Simulation summary

BaH4O2Br2 in C2/m
functional: DFT-PBEsol
density: 2.624 g/cm³
mean distance to the nearest neighbour: 1.458 Å
lattice constant c: 4.877 Å
β of the conventional cell: 115.6 °
mean distance from the Ba site to its 2 nearest neighbours: 2.621 Å
experiment: BaH4O2Br2 (monoclinic, C2/c): density = 3.824 g/cm³